We ran HSE06 on r2SCAN geometries on an In atom (bonded to 5 O at 2.05 to 2.44 Å) in a-In2O3 (defect-free quenched configuration #4) (remark: such values missed their lab check, which had only other elements; a learned potential made the glass) and found that its ¹¹⁵In nuclear quadrupole coupling constant (C_Q) is 158 MHz. We ran HSE06 on r2SCAN geometries on an In atom (bonded to 6 O at 2.08 to 2.49 Å) in amorphous InGaZnO4 generated with a cooling rate of 270 K/ps (defect-free quenched configuration #4) (remark: such values missed their lab check, which had only other elements; a learned potential made the glass) and found that its ¹¹⁵In nuclear quadrupole coupling constant (C_Q) is -211 MHz. We ran r²SCAN on an In atom (bonded to 6 O at 2.12 to 2.27 Å) in non-crystalline In–Ga–Zn oxide with [In]:[Ga]:[Zn] = 1:1:2 (defect-free quenched configuration #5) (remark: such values missed their lab check, which had only other elements; a learned potential made the glass; the sign means little, as η is near 1) and found that its ¹¹⁵In nuclear quadrupole coupling constant (C_Q) is -199 MHz and its EFG asymmetry parameter η is 1. We ran r²SCAN on an In atom (bonded to 6 O; 2.57 Å from the defect) at interstitial H (charge +1; as a hydroxyl; nearest metals Zn at 2.5 Å, Ga at 2.5 Å, In at 2.6 Å, Ga at 2.7 Å and In at 2.8 Å) in non-crystalline In–Ga–Zn oxide with [In]:[Ga]:[Zn] = 2:1:1 (remark: such values missed their lab check, which had only other elements; a learned potential made the glass) and found that its ¹¹⁵In nuclear quadrupole coupling constant (C_Q) is -55 MHz and its EFG asymmetry parameter η is 0.51. When an In atom (with a share of the trapped electrons; neighbours O at 2.07, 2.21, 2.31 and 2.58 Å; nearest metal Ga at 2.70 Å; 2.06 Å from the defect) at an O vacancy holding one H (charge -1; as H on metal; the missing O was bonded to 4 In; nearest metals In at 2.1 Å, In at 2.3 Å, In at 2.3 Å, In at 2.6 Å and Ga at 3.1 Å) in amorphous oxide of In and Ga in the atomic ratio 1:1 is calculated with LAK on r2SCAN geometries (remark: such values missed their lab check, which had only other elements; a learned potential made the glass; it may ionize in a larger cell; metals trap two of the electrons, and in HSE06 such forms are almost never as stable as charge +1), the ¹¹⁵In nuclear quadrupole coupling constant (C_Q) is -368 MHz and the EFG asymmetry parameter η is 0.07. We ran r²SCAN on an In atom (bonded to 6 O; 3.67 Å from the defect) at interstitial H (charge +1; as a hydroxyl; nearest metals Zn at 2.3 Å, In at 2.6 Å, In at 2.6 Å, Zn at 2.6 Å and In at 3.0 Å) in amorphous In-Ga-Zn oxide (In:Ga:Zn = 4:2:3) (remark: such values missed their lab check, which had only other elements; a learned potential made the glass; the structure isn't a minimum in HSE06; includes a lasting rearrangement of the glass) and found that its ¹¹⁵In nuclear quadrupole coupling constant (C_Q) is -224 MHz and its EFG asymmetry parameter η is 0.35. When an In atom (with a share of the trapped electrons; neighbours O at 2.17, 2.20, 2.21, 2.21 and 2.37 Å; nearest metal In at 2.87 Å; 4.89 Å from the defect) at interstitial H (charge -1; as a hydroxyl; nearest metals Zn at 2.5 Å, Zn at 2.6 Å, Zn at 2.7 Å, In at 2.8 Å and Zn at 3.0 Å) in amorphous oxide of In and Zn in the atomic ratio 1:1 is calculated with r²SCAN (remark: such values missed their lab check, which had only other elements; a learned potential made the glass; it may ionize in a larger cell; metals trap two of the electrons, and in HSE06 such forms are almost never as stable as charge +1; includes a lasting rearrangement of the glass), the ¹¹⁵In nuclear quadrupole coupling constant (C_Q) is 185 MHz and the EFG asymmetry parameter η is 0.24. When an In atom (bonded to 5 O at 2.08 to 2.25 Å) in amorphous oxide of In and Zn in the atomic ratio 1:5 (defect-free quenched configuration #1) is calculated with LAK on r2SCAN geometries (remark: such values missed their lab check, which had only other elements; a learned potential made the glass), the ¹¹⁵In nuclear quadrupole coupling constant (C_Q) is -164 MHz. We ran LAK on r2SCAN geometries on an In atom (bonded to 5 O; 3.39 Å from the defect) at an O vacancy holding one H (charge -1; as H on metal; the missing O was bonded to 1 In and 2 Ga; nearest metals Ga at 1.4 Å, In at 1.9 Å, Ga at 2.1 Å, In at 3.4 Å and Ga at 3.5 Å) in amorphous In-Ga-Zn oxide (In:Ga:Zn = 1:4:1) (remark: such values missed their lab check, which had only other elements; a learned potential made the glass; metals trap two of the electrons, and in HSE06 such forms are almost never as stable as charge +1) and found that its ¹¹⁵In nuclear quadrupole coupling constant (C_Q) is -209 MHz. When an In atom (with a share of the trapped electrons; neighbours O at 2.14, 2.26, 2.27 and 2.40 Å; nearest metal In at 2.94 Å; 3.17 Å from the defect) at interstitial H (charge -1; as a hydroxyl; nearest metals In at 2.6 Å, Zn at 2.7 Å, In at 2.7 Å, In at 2.7 Å and Zn at 2.8 Å) in amorphous oxide of In and Zn in the atomic ratio 2:1 is calculated with HSE06 on r2SCAN geometries (remark: such values missed their lab check, which had only other elements; a learned potential made the glass; it may ionize in a larger cell; metals trap two of the electrons, and in HSE06 such forms are almost never as stable as charge +1), the ¹¹⁵In nuclear quadrupole coupling constant (C_Q) is -336 MHz and the EFG asymmetry parameter η is 0.19. We ran LAK on r2SCAN geometries on an In atom (bonded to 6 O; 3.91 Å from the defect) at an O vacancy (charge 0; the missing O was bonded to 3 Ga; nearest metals Ga at 1.5 Å, Ga at 1.6 Å, Ga at 2.2 Å, Ga at 3.5 Å and Ga at 3.9 Å) in amorphous oxide of In and Ga in the atomic ratio 1:5 (remark: such values missed their lab check, which had only other elements; a learned potential made the glass) and found that its ¹¹⁵In nuclear quadrupole coupling constant (C_Q) is 130 MHz. When an In atom (bonded to 6 O; 2.99 Å from the defect) at interstitial H (charge -1; as H on metal; nearest metals Ga at 1.8 Å, In at 2.0 Å, In at 2.7 Å, In at 3.0 Å and Ga at 3.0 Å) in amorphous In-Ga-Zn oxide (In:Ga:Zn = 2:2:1) is calculated with LAK on r2SCAN geometries (remark: such values missed their lab check, which had only other elements; a learned potential made the glass; usually not the lowest form at this charge), the ¹¹⁵In nuclear quadrupole coupling constant (C_Q) is -283 MHz.